Computed values

Q: What does a mean-field microkinetic model on RPBE//rev-vdW-DF2 (worse than guessing on published processes) give for the MoCp(CO)2(NO)/O₂/H₂ thermal ALD process for Mo on Mo(110) (doses: 10 Pa for 2 s then 100 Pa for 10 s then 100 Pa for 10 s, with 5 s purges) (remark: this model missed its lab check; the model has no sink for the precursor's carbon, so any that stays limits growth; saturation is unsure, as dense layers rebuild the surface; self-limited growth, with solid Mo4O11 favoured)?
A: The net areal density of Mo atoms added per cycle at 300 °C is 0.18 atoms/nm².